DFT results

compound, system, theory, remark, "lowest resonant phonon-scattering frequency (sharp or broad, from the scattering phase shifts) [THz]"
4H-SiC, "Al in an interstitial position, 4H polytype, charge +1", PBEsol (partly with r²SCAN force constants) + T-matrix, "not checked against measurements; the defect's scattering is probably a little low; a charged defect's resonance can depend on the cell's size; from a small supercell, whose images affect the defect strongly", 4.9